| Crystal | Space group | System | Theory | Remark | Result |
|---|---|---|---|---|---|
| Ni3Sn4 | C2/m | - | r²SCAN+rVV10 | doubtful: the average over energy may be far from the value at the Fermi level itself, and can even change the other way | N(E) within ~0.2 eV of EF 0.388 states/eV per atom |
| Ca2Cu2In3 | C2/m | - | r2SCAN meta-GGA | - | N(E) within ~0.2 eV of EF 0.406 states/eV per atom |
| AlFe5Ga2 | I4/mmm | no spin | DFT-LDA | - | N(E) within ~0.2 eV of EF 1.589 states/eV per atom |
| Co4Rh4W | Cm | +1% biaxial strain in the (100) plane | r2SCAN meta-GGA | - | N(E) within ~0.2 eV of EF 1.009 states/eV per atom; spin polarization P close to the Fermi level -44.22 %; maximum site-projected spin moment 1.953 μB |